r²SCAN+D3(BJ) gives Sr2GeO4 (space group Ama2) an energy relative to the P21/c structure of 61.86 meV/atom.